First-principles data

Formula	Symmetry	Functional	Formation energy per atom [eV/atom]
K2AgPuCl8	P2/m, #10	r2SCAN+rVV10	-1.76
Ca10Pt7Ge3	P63/mcm	DFT (r2SCAN)	-0.98
C5H8ClN3	C2/m, #12	r2SCAN+rVV10	-0.25
C4H6O4	P21/c	r2SCAN+rVV10	-0.74
AcAg(SeO4)2	P-1, #2	DFT (r2SCAN)	-1.43
Rb2ZnSnTe4	I-42m, #121	r2SCAN+rVV10	-0.78
YSc3Zr2	Cmcm, #63	DFT (r2SCAN)	0.07
ordered K0.75Na0.25TlBr2	R-3m, #166	r2SCAN+rVV10	-1.42